{"formula": "Os3ZrB2", "sg": "#191", "xc": "MACE-MPA-0 (machine-learned potential)", "incompressibility [GPa]": 263}